Calculations on a surface O atom (bonded to 2 In, and to Si of the adsorbate; 0.2 Å above the adsorbate-free surface's top heavy atom) beside reacted SiHCl3 (split into Cl2HSi (on O) and Cl (on In)) on (111)-oriented bixbyite In2O3 with a bare surface (at a coverage of 0.56/nm²) with r2SCAN on r2SCAN+rVV10 geometries (remark: other products may be lower) yield a ground-state q_Bader(O) of -1.51 e and a Bader charge on core-ionised O, counting the hole's positive charge of -0.90 e.
Calculations on a complex of a tungsten dopant on a hafnium site and the zirconium vacancy (W_Hf–V_Zr) in HfZrO4 (hafnium zirconium oxide) [Pc] (polar o-phase, (001) planes stacked Hf/Zr/Hf/Zr, q = 0) with r2SCAN yield a QTAIM charge of a single O atom 1.1 Å away from the defect centre of -0.99 e, a QTAIM charge of a single O atom 2.0 Å away from the defect centre of -1.24 e, a QTAIM charge of a single O atom 2.2 Å away from the defect centre of -0.62 e, a mean Bader charge on 2 O atoms at 2.7 Å from the defect centre of -1.27 e, a Bader charge on a single O atom at 2.8 Å from the defect centre, the lower of 2 distinct values there of -1.27 e and a Bader charge of one O atom 2.8 Å from the defect center (higher value of the 2 types at that distance) of -0.77 e.
Calculations on a surface O atom (bonded to H and 3 Zr; donating an H bond to Cl; 0.7 Å below the adsorbate-free surface's top heavy atom) beside intact adsorbed TaCl5 on hydroxylated monoclinic ZrO2(-111), with 4.5 bridging OH per nm² (coverage 0.75 per nm²) with r2SCAN on r2SCAN+rVV10 geometries (remark: a bond of the surface opens) yield a ground-state q_Bader(O) of -1.37 e and a Bader charge on core-ionised O, counting the hole's positive charge of -0.89 e.
Calculations on a surface O atom (bonded to Si, and to Mo of the adsorbate; 0.4 Å below the adsorbate-free surface's top heavy atom) beside the adsorbed product of the step O-Mo(NtBu)2(NMe2)* + H2S → O-Mo(NtBu)2(SH)* + HNMe2 (earlier: Mo(NtBu)2(NMe2)2 binds at O-H and loses NMe2 as HNMe2) on (101) face of alpha-cristobalite SiO2 carrying 4.9 hydroxyls per square nanometre as single silanols (at a coverage of 0.61/nm²) with r2SCAN on r2SCAN+rVV10 geometries (remark: the product may have lower forms) yield a ground-state q_Bader(O) of -1.41 e and a Bader charge on core-ionised O, counting the hole's positive charge of -0.83 e.
With r2SCAN, we obtain for a complex of a sulfur dopant on an oxygen site and interstitial copper (S_O–Cu_i) in monoclinic HfO2 [P21/c] (net charge -1, at the O lattice position having 3 Hf atoms 2.04 to 2.14 Å away) a QTAIM charge of a single O atom 3.6 Å away from the defect centre of -1.36 e, a QTAIM charge of a single Hf atom 3.8 Å away from the defect centre of 2.62 e, a QTAIM charge of a single Hf atom 5.0 Å away from the defect centre of 2.64 e, a QTAIM charge of a single Hf atom 5.2 Å away from the defect centre of 2.64 e and a QTAIM charge of a single O atom 5.2 Å away from the defect centre of -1.30 e.
With r2SCAN, we obtain for C on Al's site next to Ca on Al's site in α-Al2O3 [R-3c] (charge -2) a QTAIM charge of a single O atom 0.9 Å away from the defect centre of -1.44 e, a QTAIM charge of a single O atom 2.1 Å away from the defect centre of -1.56 e, a QTAIM charge of a single O atom 2.3 Å away from the defect centre of -1.45 e, a mean Bader charge on 2 O atoms at 2.5 Å from the defect centre of -1.65 e, a QTAIM charge of a single O atom 2.8 Å away from the defect centre of -1.62 e and a QTAIM charge of a single Al atom 2.8 Å away from the defect centre of 2.50 e.
With r2SCAN on r2SCAN+rVV10 geometries, we obtain for an O atom (in O4Ru; bonded to Ru, and to 2 Ge of the surface) of reacted RuO4 (inserted into a surface bond) on Ge(100)-(2×1), with one Cl on each dimer atom (coverage 0.78 per nm²) (remark: other products may be lower) a ground-state q_Bader(O) of -1.18 e, a Bader charge on core-ionised O, counting the hole's positive charge of -0.77 e and an adsorbate Bader electron gain in the core-hole state (overstates charge transfer) of 0.55.
With r2SCAN, we obtain for an added oxygen atom in amorphous Cu50Zr50 (in one cell, at the highest saddle of the easiest endless path, with nearby atoms Zr 2.04, Zr 2.05, Zr 2.06, Cu 2.07 Å away) (remark: a learned potential made the glass) a Bader atomic charge q(O) of -1.34 e, an approximate partial atomic volume of oxygen of 11.1 Å3, a ΔM on O incorporation of -0.42 μ_B and a maximum host-atom displacement d_max (found for zirconium) of 0.34 angstrom.
With r2SCAN on r2SCAN+rVV10 geometries, we obtain for an O atom (in ClMoO2; bonded to Mo; one of 2 alike) of the adsorbed product of the step MoO2Cl2 → MoO2Cl* + Cl* on clean Au(111) (at a coverage of 0.86/nm²) (remark: the real surface's full reconstruction is left out; the product may have lower forms) a ground-state q_Bader(O) of -0.77 e, a Bader charge on core-ionised O, counting the hole's positive charge of -0.57 e and an adsorbate Bader electron gain in the core-hole state (overstates charge transfer) of 0.87.
Calculations on an added O atom (bonded to 1 Si at 1.58 Å and 1 Ti at 1.84 Å with an angle of 134°; 1.8 Å into the amorphous SiO2 from the electrode's outer plane) at interstitial O (1.8 Å into the amorphous SiO2 from the electrode's outer plane) in a stack of TiN(001)/a-SiO2/TiN(001) stack with 1.7 extra O atoms per nm² with r2SCAN (remark: one small model of the interface) yield a q_Bader(O) in the ground state of -1.43 e and a screening charge (electrons gained) on the core-hole atom in bands within roughly 1 eV of EF of -0.01.
With r2SCAN, we obtain for a complex of a fluorine dopant on an oxygen site and the germanium vacancy (F_O–V_Ge) in α-quartz GeO2 (charge state -1) a QTAIM charge of a single O atom 3.7 Å away from the defect centre of -1.30 e, a QTAIM charge of a single O atom 3.8 Å away from the defect centre of -1.25 e, a QTAIM charge of a single O atom 4.0 Å away from the defect centre of -1.27 e, a QTAIM charge of a single Ge atom 4.3 Å away from the defect centre of 2.50 e, a QTAIM charge of a single O atom 4.5 Å away from the defect centre of -1.23 e and a QTAIM charge of a single O atom 4.6 Å away from the defect centre of -1.26 e.
With r2SCAN on r2SCAN+rVV10 geometries, we obtain for an O atom (in CHO2; bonded to C, and to Ga of the surface; one of 2 alike) of reacted HCOOH (split into CHO2 (on Ga) and H (on N)) on clean GaN(10-10) slab (at a coverage of 1.01/nm²) (remark: other products may be lower) a ground-state q_Bader(O) of -1.23 e, a Bader charge on core-ionised O, counting the hole's positive charge of -0.71 e, an adsorbate Bader electron gain in the core-hole state (overstates charge transfer) of 0.24 and a range (max − min) of O 1s shifts over like atoms in the initial-state approximation of 0.06 eV.